Calculated properties

compound & system & method & remark & result \\
\hline
(0001) face of beta-Si$_3$N$_4$ carrying 6.0 NH$_2$ sites and 6.0 NH sites per nm² & band of the rock of NH2 bonded to Si (mixed with the Si-N stretch of NH2 bonded to Si; the higher in wavenumber of 2 such; 4 modes per cell) at the reacting site after the step N-MoF5* + NH3 → N-MoF4(NH2)* + HF (earlier: MoF6 binds at N-H and loses F as HF; one surface proton had also moved), cell area 1.5 nm² & r²SCAN+rVV10 & the product may have lower forms; less sure, as it couples to atoms that were held & fraction of the band's vibrational character from the assigned motion 67 % \\
periodically repeated stack of (100)-oriented TiO$_2$ and SnO$_2$ layers on a common anatase lattice & 2 and 1 cation planes in turn, stress-free, space group Imma, the ideal anatase cell's axes & DFT (LDA) & the same calculation in PBEsol on the r2SCAN+rVV10 structure missed its lab check & aa component of the electronic dielectric tensor 5.71; ε$_∞$ (E ∥ b) 5.53; c-axis electronic dielectric constant 5.50 \\
gaseous ZrF4(NCMe) & name: (acetonitrile)tetrafluorozirconium & G0W0@ωB97X-D3(BJ)//ωB97X-D3(BJ) & not checked against measurements & negative of the energy of occupied level 13 relative to vacuum, counted from the highest, degenerate levels grouped 35.3 eV; negative of the energy of occupied level 14 relative to vacuum, counted from the highest, degenerate levels grouped 39.6 eV \\
single V atom on freestanding 1T-PtS$_2$ monolayer with one S vacancy in the top S layer & - & r²SCAN+rVV10 & this method missed its lab check; a lower state that displaces an atom of the sheet isn't counted & binding energy at the most stable site, relative to the free atom (positive = bound) 4.76 eV; ΔE at the most stable site vs. bulk V 0.15 eV \\